When O21 Sc16 (P-1, #2) is calculated with DFT-r2SCAN, the high-frequency relative permittivity is 7.02, the lowest optic-mode frequency ω_opt,min is 92 cm-1, the highest Γ-point phonon frequency including LO–TO splitting is 685 cm-1, the maximum principal-axis Born charge Z* for Sc is 6.42 e and the largest principal refractive index is 2.74.

We ran DFT-r2SCAN on B2 F4 H4 Na2 (P3m1, #156) and found that its high-frequency relative permittivity is 1.89, its lowest optic-mode frequency ω_opt,min is -78 cm-1 and its highest Γ-point phonon frequency including LO–TO splitting is 2465 cm-1.

We ran DFT-r2SCAN on K4Po3 (R-3m) and found that its high-frequency relative permittivity is 4.75.

When S28 Ti9 Zr5 (C2/m, #12) is calculated with DFT-r2SCAN, the high-frequency relative permittivity is 12.04.

When As2 Mg1 Zn2 (P-3m1, #164) is calculated with DFT-HSE06, the high-frequency relative permittivity is 12.26, the minimum optical phonon frequency at q = 0 is 79 cm-1 and the highest Γ-point phonon frequency including LO–TO splitting is 272 cm-1.

When Hg(CNO)2 (R-3m) is calculated with DFT-r2SCAN, the high-frequency relative permittivity is 3.08.

When potassium azide (R-3m, #166) is calculated with DFT-r2SCAN, the high-frequency relative permittivity is 2.18. In experiments on KN3 (I4/mcm), the electronic permittivity is 2.3.

When Cu1 Li1 O2 (C2/m, #12) is calculated with DFT-r2SCAN, the high-frequency relative permittivity is 6.50, the lowest optic-mode frequency ω_opt,min is 150 cm-1, the highest Γ-point phonon frequency including LO–TO splitting is 727 cm-1 and the ν(Li) for oscillation in unison with its own images is 315 cm-1.

When Li3Sc(BO3)2 (P-3) is calculated with DFT-r2SCAN, the high-frequency relative permittivity is 2.98, the minimum optical phonon frequency at q = 0 is 152 cm-1, the highest Γ-point phonon frequency including LO–TO splitting is 1394 cm-1 and the average frequency ω_avg of the polar lattice vibrations is 262 cm-1.

We ran DFT-r2SCAN on K2 Mg1 Se2 (Ibam, #72) and found that its high-frequency relative permittivity is 3.52.

We ran DFT-r2SCAN on HgMoO4 (C2/c) and found that its high-frequency relative permittivity is 5.13.

When Cu1 Ga1 Ge2 P4 (I-4, #82) is calculated with DFT-r2SCAN, the high-frequency relative permittivity is 12.69.

We ran DFT-r2SCAN on F6 Lu2 O3 W1 (P3c1, #158) and found that its high-frequency relative permittivity is 2.47, its minimum optical phonon frequency at q = 0 is 46 cm-1 and its highest Γ-point phonon frequency including LO–TO splitting is 1030 cm-1.

We ran DFT-r2SCAN on La3O4Br (P4/mmm) and found that its high-frequency relative permittivity is 4.08, its minimum optical phonon frequency at q = 0 is 30 cm-1, its highest Γ-point phonon frequency including LO–TO splitting is 552 cm-1 and its average frequency ω_avg of the polar lattice vibrations is 38 cm-1.

When B2 Ba1 Hf1 O6 (R-3, #148) is calculated with DFT-r2SCAN, the high-frequency relative permittivity is 3.19, the minimum optical phonon frequency at q = 0 is 76 cm-1 and the highest Γ-point phonon frequency including LO–TO splitting is 1406 cm-1.

When Ca1 Mg1 N4 Zr2 (I-4m2, #119) is calculated with DFT-r2SCAN, the high-frequency relative permittivity is 8.84, the minimum optical phonon frequency at q = 0 is 20 cm-1, the highest Γ-point phonon frequency including LO–TO splitting is 655 cm-1 and the lowest IR-active phonon frequency is 20 cm-1.

We ran DFT-r2SCAN on Al1 C1 N1 Si1 (P3m1, #156) and found that its high-frequency relative permittivity is 5.35.

When N1 P1 Th1 Zn1 (P4/nmm, #129) is calculated with DFT-r2SCAN, the high-frequency relative permittivity is 10.48, the minimum optical phonon frequency at q = 0 is 50 cm-1, the highest Γ-point phonon frequency including LO–TO splitting is 633 cm-1 and the average frequency ω_avg of the polar lattice vibrations is 87 cm-1.

When Cs2 F6 Ga1 Li1 (P-3m1, #164) is calculated with DFT-r2SCAN, the high-frequency relative permittivity is 2.18, the minimum optical phonon frequency at q = 0 is 47 cm-1, the highest Γ-point phonon frequency including LO–TO splitting is 574 cm-1 and the average frequency ω_avg of the polar lattice vibrations is 69 cm-1.

When Ca5 F22 Zr3 (P2_12_12, #18) is calculated with DFT-r2SCAN, the high-frequency relative permittivity is 2.47, the minimum optical phonon frequency at q = 0 is 59 cm-1, the highest Γ-point phonon frequency including LO–TO splitting is 605 cm-1 and the average frequency ω_avg of the polar lattice vibrations is 129 cm-1.

When Na1 Nb1 O2 (P6_3/mmc, #194) is calculated with DFT-HSE06, the high-frequency relative permittivity is 7.59, the minimum optical phonon frequency at q = 0 is 77 cm-1 and the highest Γ-point phonon frequency including LO–TO splitting is 721 cm-1.

We ran DFT-r2SCAN on Tl3InCl4 (Pmmn) and found that its high-frequency relative permittivity is 5.06.

When CsGaO2 (Fd-3m) is calculated with DFT-r2SCAN, the high-frequency relative permittivity is 3.22, the minimum optical phonon frequency at q = 0 is -137 cm-1 and the highest Γ-point phonon frequency including LO–TO splitting is 898 cm-1.

When Mg5ScAl7Si5N18 (P1) is calculated with DFT-r2SCAN, the high-frequency relative permittivity is 4.28, the minimum optical phonon frequency at q = 0 is 126 cm-1 and the highest Γ-point phonon frequency including LO–TO splitting is 1030 cm-1.